First-principles data

crystal, system, theory, Si-F distance at the transition state (a bond that the reaction forms) [Å], H-H distance at the transition state (a bond that the reaction forms) [Å], scissile F–H bond length in the transition structure [Å], scissile Si–H bond length in the transition structure [Å], TS imag. freq. (lower limit) [1/cm]
(110) surface of silicon with every outermost atom terminated by a single hydrogen atom, "etch step (*Si)(*SiH)2SiH + HF(g) → (*Si)(*SiH)2SiF + H2(g) (HF replacing H), 1.25 nm² cell", r²SCAN+rVV10, 2.00, 0.95, 1.24, 1.72, 985